First-principles data

According to DFT-LDA, monoclinic ordered ZnSe<sub>0.75</sub>Te<sub>0.25</sub> (Cm) has a volume of 22.7 Å3/atom.